Simulation summary

CaTa4O11 (11-20) [P6_322]/Sr3P4 (110) [Fdd2] by r²SCAN+rVV10 => work of separation 0.956 J/m², shortest distance across 2.44 Å, interface dipole 0.525 eV
monolayer BiOCl stacked on monolayer PbFI by r²SCAN+rVV10 with HSE06 band edges => electron barrier from the lower sheet into the upper -0.513 eV
TaBaO3 [Pm-3m] by r²SCAN => magnetic moment 0.0 μB per atom
β-Ga1.5Al0.5O3/β-In0.25Al0.75GaO3, (−201) orientation, at the in-plane lattice constant of β-Ga2O3 by a dielectric-dependent hybrid + spin-orbit coupling => electron barrier from the first layer into the second 0.193 eV, computed first layer's gap 5.41 eV, computed second layer's gap 5.53 eV
RbCl (110) [Fm-3m]/LaGaO3 (100) [Pnma] stack by r²SCAN+rVV10 with HSE06 band edges => valence offset (film less substrate) -0.938 eV, conduction offset (film less substrate) -0.150 eV
Ca3Pt deposited on a-HfO2 by r²SCAN (remark: a learned potential made the glass; this method failed a lab check: effective work function on HfO₂) => effective work function 3.30 eV
β-gallia-structured Al2O3 (100)/TiN (001) interface by r²SCAN+rVV10 (remark: this method failed a lab check: a work of adhesion's change between two substrates) => work of separation 0.500 J/m², work of adhesion (at most twice the metal's surface energy) 0.504 J/m², contact angle 136 degrees
ZrSiSe (001) [P4/nmm]/YCuO2 (10-10) [P6_3/mmc] by r²SCAN+rVV10 => shortest distance across 2.46 Å, interface dipole 1.22 eV
In0.4375Ga0.5625As0.25P0.75/Al0.4375Ga0.5625As on In0.375Al0.625As(001) by HSE06 + spin-orbit coupling => electron barrier from the first layer into the second 0.268 eV, hole barrier from the first layer into the second -0.0915 eV, computed first layer's gap 1.31 eV, computed second layer's gap 1.49 eV
Sr on Si(110) by r²SCAN with HSE06 band edges (remark: this method failed a lab check: a barrier's change between two contacts on one III–V crystal; this method failed a lab check: a barrier's change between two nitrides or other such compounds on Si or Ge) => electron barrier 0.377 eV, hole barrier 0.742 eV
MgTe (10-10) [P6_3mc]/CdS (11-20) [P6_3mc] by r²SCAN+rVV10 => work of separation 0.575 J/m², shortest distance across 2.44 Å, interface dipole 0.110 eV
P21/c MoO2(10-1) on R-3m LiCoO2(0001) by r²SCAN+rVV10 => shortest distance across 2.03 Å, interface dipole 2.48 eV
NbP (103) [I4_1md]/ZrSe3 (001) [P2_1/m] stack by r²SCAN+rVV10 with HSE06 band edges (remark: this method failed a lab check: a barrier's change between two metals on one substrate) => electron barrier 0.285 eV, hole barrier 0.662 eV
TiC/GaP (110) interface by r²SCAN => interface energy 0.437 J/m²
MoTe2 on HfS3 by r²SCAN+rVV10 with HSE06 band edges (remark: this method failed a lab check: barrier for holes) => hole barrier from the lower sheet into the upper -1.45 eV
GaN (10-10) [P6_3mc]/Sr2Si (100) [Pnma] stack by r²SCAN+rVV10 with HSE06 band edges => valence offset (film less substrate) -2.37 eV, conduction offset (film less substrate) 0.0424 eV